1. LiEuBS3 (Pnma): r2SCAN meta-GGA electron mass (along b) 0.69 m_e, electron mass (along c) 0.89 m_e, electron mass (along a) 4.4 m_e
2. CrICl2 (C2/m): r2SCAN+U+rVV10 electron mass (along a) 4.6 m_e, electron mass (along b) 12 m_e
3. CsFeF4 (P4/nmm): r2SCAN+U electron mass (in the ab plane) 45 m_e
4. strontium iodide (Pnma): r2SCAN+rVV10 electron mass (along b) 0.57 m_e, electron mass (along c) 0.84 m_e, electron mass (along a) 0.90 m_e
5. Ag2Sc2SnS6 (C2/m): r2SCAN meta-GGA electron mass (along a) 0.56 m_e, electron mass (along b) 0.59 m_e, electron mass (normal to the ab plane) 4.2 m_e
6. LaBi4Fe5O15 (P1): r2SCAN+U electron mass (at 8° from the normal to the ac plane) 3.7 m_e, electron mass (at 2° from a) 4.5 m_e
7. CsGdTeSe (P63mc): r2SCAN+rVV10 electron mass (in the ab plane) 0.55 m_e, electron mass (along c) 0.65 m_e
8. CsAgBiBr6 (C2): r2SCAN+rVV10 electron mass (along b) 6.5 m_e, electron mass (along a) 27 m_e